First-principles data

With GGA-PBEsol, we obtain for Pd2YSi [No. 62] a mean density of states in a window of roughly ±0.4 eV centred on EF of 0.413 states/eV per atom. With HISS, we obtain for the (110) surface of Ir2ZnGa [P4/mmm] (10.6 Å film) a work function Φ of 4.94 eV. With GGA-PBEsol, we obtain for a neutral nitrogen vacancy (VN) (next to 1 Hf and 5 Zr) in Zr3Hf2N5 [No. 139] (cell size N_atoms = 50) a mean density of states in a window of roughly ±0.4 eV centred on EF of 0.310 states/eV per atom. With r²SCAN+rVV10, we obtain for a neutral Te vacancy (site 3 of 3) in W2Mo2S5Te3 [P3m1] (48-atom cell, from the pure elements) a formation energy E_f of 1.95 eV. Calculations on the (110) surface of Ca2Ru3O8 [C2/m] (9.9 Å film) with GGA-PBEsol (remark: doubtful) yield a work function Φ of 4.39 eV. With GGA-PBEsol, we obtain for Ni5Co [No. 38] a mean density of states in a window of roughly ±0.4 eV centred on EF of 1.419 states/eV per atom, a spin polarization near the Fermi level of -72.51 % and a largest on-site spin moment of 1.798 μ_B. With HSEsol, we obtain for the (001) surface of Ta2NbW3Mo6 [Immm] (20.1 Å film) (remark: doubtful: it includes the strain energy of another functional's geometry) a surface energy γ of 3.52 J m⁻². Calculations on a neutral silicon vacancy (VSi) (site 4 of 5) in Ru8GeSi7 [No. 123] (cell size N_atoms = 32) with GGA-PBEsol yield a mean density of states in a window of roughly ±0.4 eV centred on EF of 0.310 states/eV per atom.